crystal; symmetry; functional; workfunction [eV]
hexagonal yttrium ruthenium boride YRu3B2 (21-31); P6/mmm; r2SCAN+rVV10; 4.09
orthorhombic Ti-Nb-Ru compound TiNbRu2 (150); Cmmm; r2SCAN; 3.83
rhombohedral Ta2Sc2C3N (01-18); R-3m; r2SCAN; 3.53
cubic zirconium indium antimonide Zr6InSb (211); Pm-3; r2SCAN; 3.58